First-principles data

We ran r2SCAN+rVV10 shifted to the HSE06 gap on Mg2GeSe4 (space group I-42m, No. 121) and found that its static refractive index n(0) is 2.28, its high-frequency relative permittivity is 5.19, its refractive index at 589 nm is 2.41, its Δn (long-wavelength limit) is 0.063, its Δn at 589 nm is 0.062 and its Abbe number is 12. We ran r2SCAN+rVV10 shifted to the HSE06 gap on NaSb2 (space group C2/m, No. 12) and found that its static refractive index n(0) is 4.10, its high-frequency relative permittivity is 16.8, its refractive index at 589 nm is 4.56, its Δn (long-wavelength limit) is 0.897, its Δn at 589 nm is 1.362 and its direct absorption onset at α = 1 μm⁻¹ is 0.91 eV. When Sr2PbBiP (space group P21/m, No. 11) is calculated with r2SCAN+rVV10 shifted to the HSE06 gap, the static refractive index n(0) is 3.85, the high-frequency relative permittivity is 14.8, the refractive index at 589 nm is 3.45, the Δn (long-wavelength limit) is 1.361, the Δn at 589 nm is 2.083 and the direct absorption onset at α = 1 μm⁻¹ is 0.87 eV. We ran r2SCAN shifted to the HSE06 gap on RbK2PaF8 (space group I-4m2, No. 119) and found that its static refractive index n(0) is 1.48, its high-frequency relative permittivity is 2.18, its refractive index at 589 nm is 1.49, its Δn (long-wavelength limit) is 0.002, its Δn at 589 nm is 0.002 and its Abbe number is 64. We ran r2SCAN+rVV10 shifted to the HSE06 gap on Rb3LaEr2Te6 (space group C2/m) and found that its static refractive index n(0) is 2.45, its high-frequency relative permittivity is 5.98, its refractive index at 589 nm is 2.72, its Δn (long-wavelength limit) is 0.147, its Δn at 589 nm is 0.257 and its direct absorption onset at α = 1 μm⁻¹ is 2.83 eV. When Mg2HgZnSe4 (space group I-42m, No. 121) is calculated with r2SCAN+rVV10 shifted to the HSE06 gap, the static refractive index n(0) is 2.41, the high-frequency relative permittivity is 5.79, the refractive index at 589 nm is 2.69, the Δn (long-wavelength limit) is 0.050, the Δn at 589 nm is 0.115 and the direct absorption onset at α = 1 μm⁻¹ is 2.16 eV. When Na2MnU2(C2O4)6·4H2O (space group P-1, No. 2) is calculated with r2SCAN+U shifted to the HSE06 gap, the static refractive index n(0) is 1.67, the high-frequency relative permittivity is 2.78, the refractive index at 589 nm is 1.69, the Δn (long-wavelength limit) is 0.074, the Δn at 589 nm is 0.085 and the Abbe number is 33. We ran r2SCAN+rVV10 shifted to the HSE06 gap on Rb3Ho3PaS8 (space group R-3m, No. 166) and found that its static refractive index n(0) is 2.09, its high-frequency relative permittivity is 4.35, its refractive index at 589 nm is 2.22, its Δn (long-wavelength limit) is 0.124, its Δn at 589 nm is 0.229 and its direct absorption onset at α = 1 μm⁻¹ is 2.07 eV. When ZnAl2B28 (space group P1, No. 1) is calculated with r2SCAN shifted to the HSE06 gap, the static refractive index n(0) is 3.08, the high-frequency relative permittivity is 9.47, the refractive index at 589 nm is 3.37, the Δn (long-wavelength limit) is 0.102, the Δn at 589 nm is 0.118 and the direct absorption onset at α = 1 μm⁻¹ is 1.67 eV. When C30H34P2S2 (space group P1, No. 1) is calculated with r2SCAN+rVV10 shifted to the HSE06 gap, the static refractive index n(0) is 1.84, the high-frequency relative permittivity is 3.38, the refractive index at 589 nm is 1.95, the Δn (long-wavelength limit) is 0.211, the Δn at 589 nm is 0.376 and the Abbe number is 5.0. When Tl2PbHgBr4 (space group C2/m, No. 12) is calculated with r2SCAN+rVV10 shifted to the HSE06 gap, the static refractive index n(0) is 2.41, the high-frequency relative permittivity is 5.81, the refractive index at 589 nm is 2.60, the Δn (long-wavelength limit) is 0.139, the Δn at 589 nm is 0.204 and the direct absorption onset at α = 1 μm⁻¹ is 2.76 eV. We ran r2SCAN shifted to the HSE06 gap on BaAg(SO4)2 (space group C2/m, No. 12) and found that its static refractive index n(0) is 1.84, its high-frequency relative permittivity is 3.40, its refractive index at 589 nm is 2.28, its Δn (long-wavelength limit) is 0.405, its Δn at 589 nm is 1.291 and its direct absorption onset at α = 1 μm⁻¹ is 2.28 eV. When VOF2 (space group P1) is calculated with r2SCAN+U shifted to the HSE06 gap, the static refractive index n(0) is 2.00, the high-frequency relative permittivity is 4.02, the refractive index at 589 nm is 2.21, the Δn (long-wavelength limit) is 0.309, the Δn at 589 nm is 0.474 and the direct absorption onset at α = 1 μm⁻¹ is 2.48 eV. When K2CoWO2(PO4)2 (space group P41212) is calculated with r2SCAN+U shifted to the HSE06 gap, the static refractive index n(0) is 1.76, the high-frequency relative permittivity is 3.09, the refractive index at 589 nm is 1.80, the Δn (long-wavelength limit) is 0.051, the Δn at 589 nm is 0.061 and the Abbe number is 25. When C2H5IN6PbS (space group P21/c, No. 14) is calculated with r2SCAN+rVV10 shifted to the HSE06 gap, the static refractive index n(0) is 2.03, the high-frequency relative permittivity is 4.12, the refractive index at 589 nm is 2.11, the Δn (long-wavelength limit) is 0.076, the Δn at 589 nm is 0.104 and the Abbe number is 17. We ran r2SCAN+rVV10 shifted to the HSE06 gap on Ba3P2Se8 (space group P-3m1, No. 164) and found that its static refractive index n(0) is 2.45, its high-frequency relative permittivity is 6.01, its refractive index at 589 nm is 2.68, its Δn (long-wavelength limit) is 0.015, its Δn at 589 nm is 0.060 and its direct absorption onset at α = 1 μm⁻¹ is 2.22 eV. We ran r2SCAN shifted to the HSE06 gap on SrCu2O2 (space group I41/amd, No. 141) and found that its static refractive index n(0) is 2.23, its high-frequency relative permittivity is 4.96, its refractive index at 589 nm is 2.35, its Δn (long-wavelength limit) is 0.051, its Δn at 589 nm is 0.078 and its Abbe number is 12. When C12H12CdI2N6 (space group P-1, No. 2) is calculated with r2SCAN+rVV10 shifted to the HSE06 gap, the static refractive index n(0) is 1.98, the high-frequency relative permittivity is 3.91, the refractive index at 589 nm is 2.12, the Δn (long-wavelength limit) is 0.549, the Δn at 589 nm is 0.766 and the direct absorption onset at α = 1 μm⁻¹ is 2.86 eV. We ran r2SCAN+rVV10 shifted to the HSE06 gap on Tl2HoYSe4 (space group P2/m, No. 10) and found that its static refractive index n(0) is 2.72, its high-frequency relative permittivity is 7.38, its refractive index at 589 nm is 2.96, its Δn (long-wavelength limit) is 0.103, its Δn at 589 nm is 0.133 and its direct absorption onset at α = 1 μm⁻¹ is 2.96 eV. When Li6MnS4 (space group P42/nmc) is calculated with r2SCAN shifted to the HSE06 gap, the static refractive index n(0) is 1.97, the high-frequency relative permittivity is 3.86, the refractive index at 589 nm is 2.02, the Δn (long-wavelength limit) is 0.033, the Δn at 589 nm is 0.039 and the Abbe number is 25. When RbYTe2O8 (space group C2/c) is calculated with r2SCAN shifted to the HSE06 gap, the static refractive index n(0) is 1.91, the high-frequency relative permittivity is 3.63, the refractive index at 589 nm is 1.94, the Δn (long-wavelength limit) is 0.030, the Δn at 589 nm is 0.038 and the Abbe number is 35. We ran r2SCAN+rVV10 shifted to the HSE06 gap on K2PaSe3 (space group C2/m, No. 12) and found that its static refractive index n(0) is 2.11, its high-frequency relative permittivity is 4.44, its refractive index at 589 nm is 2.19, its Δn (long-wavelength limit) is 0.090, its Δn at 589 nm is 0.109 and its direct absorption onset at α = 1 μm⁻¹ is 2.58 eV. We ran r2SCAN+rVV10 shifted to the HSE06 gap on Cd3MnS4 (space group P-43m, No. 215) and found that its static refractive index n(0) is 2.28, its high-frequency relative permittivity is 5.19, its refractive index at 589 nm is 2.43, its direct absorption onset at α = 1 μm⁻¹ is 2.38 eV, its calculated blueshift of the absorption onset from the bandgap is 0.04 eV and its direct absorption onset at α = 10 μm⁻¹ is 3.83 eV. We ran r2SCAN+rVV10 shifted to the HSE06 gap on C3H10NO5P (space group P21/c) and found that its static refractive index n(0) is 1.55, its high-frequency relative permittivity is 2.39, its refractive index at 589 nm is 1.56, its Δn (long-wavelength limit) is 0.055, its Δn at 589 nm is 0.058 and its Abbe number is 67.